First-principles data

wurtzite ZnO, interstitial C atom, chemical potentials referenced to the elemental phases by DFT-HSE06 (remark: a lower state may be missing; not checked against measurements) → formation energy with Fermi level in mid gap 3.15 eV, most stable charge with Fermi level in mid gap 4 e, formation energy with Fermi level at valence band top (charge +4) -1.94 eV, formation energy with Fermi level at valence band top (charge +2) 0.87 eV, formation energy with Fermi level at valence band top (charge +1) 2.67 eV
wurtzite AlN (P6₃mc, no. 186), interstitial Ru atom, chemical potentials referenced to the elemental phases by DFT-HSE06 (remark: a lower state may be missing; a hybrid suits this metal reservoir poorly; not checked against measurements) → formation energy with Fermi level in mid gap 7.21 eV, most stable charge with Fermi level in mid gap 2 e, formation energy with Fermi level at valence band top (charge +3) 1.18 eV, formation energy with Fermi level at valence band top (charge +2) 1.61 eV, formation energy with Fermi level at valence band top (charge +1) 5.05 eV, formation energy with Fermi level at valence band top (charge 0) 8.81 eV
orthorhombic GeSe, Ga dopant on a Ge site, chemical potentials referenced to the elemental phases by DFT-HSE06 (remark: not checked against measurements) → formation energy with Fermi level in mid gap -0.17 eV, most stable charge with Fermi level in mid gap -1 e, formation energy with Fermi level at valence band top (charge +1) -0.37 eV, formation energy with Fermi level at valence band top (charge 0) 0.06 eV, formation energy with Fermi level at valence band top (charge -1) 0.51 eV
B-Ta2O5 (C2/c), La on Ta's site, with the pure elements as reservoirs by rev-vdW-DF2 with HSE06 band edges (remark: not converged with the cell's size; not checked against measurements) → formation energy with Fermi level in mid gap 2.15 eV, most stable charge with Fermi level in mid gap -2 e
orthorhombic Ta₃N₅, interstitial C atom, under the most favourable growth conditions for the dopant, Δμ_C = 0 eV relative to the elemental phase by r²SCAN with HSE06 band edges (remark: a lower state may be missing; not checked against measurements) → formation energy with Fermi level in mid gap 0.82 eV
ZrO2 (P42/nmc), Hf on Zr's site, with the pure elements as reservoirs by DFT-HSE06 (remark: a hybrid suits this metal reservoir poorly; not checked against measurements) → formation energy with Fermi level in mid gap -0.06 eV, most stable charge with Fermi level in mid gap 0.00 e, formation energy with Fermi level at valence band top (charge +2) -2.85 eV, formation energy with Fermi level at valence band top (charge 0) -0.06 eV
CuAu-ordered GaAlAs2 (P-4m2), Bi on As's site, an ordered alloy, with the pure elements as reservoirs by DFT-HSE06 (remark: not checked against measurements) → formation energy with Fermi level in mid gap 1.47 eV, most stable charge with Fermi level in mid gap 0.00 e, formation energy with Fermi level at valence band top (charge 0) 1.47 eV
beta-Ga₂O₃, Cd dopant on a Ga site, Wyckoff letter i, multiplicity 4, first shell of 6 O, mean neighbour distance 2.00 Å, atoms exchanged with the pure elements by rev-vdW-DF2 with HSE06 band edges (remark: not checked against measurements) → formation energy with Fermi level in mid gap 3.75 eV, most stable charge with Fermi level in mid gap -1 e
alpha-quartz SiO₂ (P3₂21, no. 154), Zr dopant on a Si site, chemical potentials referenced to the elemental phases by r²SCAN with HSE06 band edges (remark: not converged with the cell's size; not checked against measurements) → formation energy with Fermi level in mid gap -0.58 eV, most stable charge with Fermi level in mid gap 0.00 e
diamond-cubic Ge, Ga at a substitutional site, chemical potentials referenced to the elemental phases by r²SCAN with HSE06 band edges (remark: an unsure finite-size correction; not checked against measurements) → formation energy with Fermi level in mid gap -0.19 eV, most stable charge with Fermi level in mid gap -1 e
wurtzite BeO (P6₃mc, no. 186), Ge dopant on a Be site, chemical potentials referenced to the elemental phases by r²SCAN with HSE06 band edges (remark: an unsure finite-size correction; not checked against measurements) → formation energy with Fermi level in mid gap 8.04 eV, most stable charge with Fermi level in mid gap 2 e
zircon-type HfSiO₄, Sb dopant on a Hf site, chemical potentials referenced to the elemental phases by DFT-HSE06 (remark: a hybrid suits this metal reservoir poorly; not checked against measurements) → formation energy with Fermi level in mid gap 8.70 eV, most stable charge with Fermi level in mid gap -1 e, formation energy with Fermi level at valence band top (charge +1) 5.88 eV, formation energy with Fermi level at valence band top (charge -1) 12.31 eV
FeSi-type RuSi, interstitial Co atom, chemical potentials referenced to the elemental phases by DFT-HSE06 (remark: an unsure finite-size correction; a lower state may be missing; a hybrid suits this metal reservoir poorly; not checked against measurements) → formation energy with Fermi level in mid gap 3.20 eV, most stable charge with Fermi level in mid gap 1 e, formation energy with Fermi level at valence band top (charge +1) 2.82 eV, formation energy with Fermi level at valence band top (charge 0) 3.21 eV, formation energy with Fermi level at valence band top (charge -2) 4.32 eV
zinc-blende GeSi (F-43m, no. 216), Ag dopant on a Ge site, chemical potentials referenced to the elemental phases by DFT-HSE06 (remark: not checked against measurements) → formation energy with Fermi level in mid gap 2.85 eV, most stable charge with Fermi level in mid gap -1 e, formation energy with Fermi level at valence band top (charge +1) 2.71 eV, formation energy with Fermi level at valence band top (charge 0) 2.88 eV, formation energy with Fermi level at valence band top (charge -1) 3.40 eV, formation energy with Fermi level at valence band top (charge -2) 4.30 eV
anatase TiO2 (I41/amd), As on Ti's site, with the pure elements as reservoirs by DFT-HSE06 (remark: a hybrid suits this metal reservoir poorly; not checked against measurements) → formation energy with Fermi level in mid gap 5.51 eV, most stable charge with Fermi level in mid gap 1 e, formation energy with Fermi level at valence band top (charge +1) 3.67 eV
beta-Si₃N₄, Y dopant on a Si site, chemical potentials referenced to the elemental phases by rev-vdW-DF2 with HSE06 band edges (remark: not converged with the cell's size; not checked against measurements) → formation energy with Fermi level in mid gap 1.80 eV, most stable charge with Fermi level in mid gap -1 e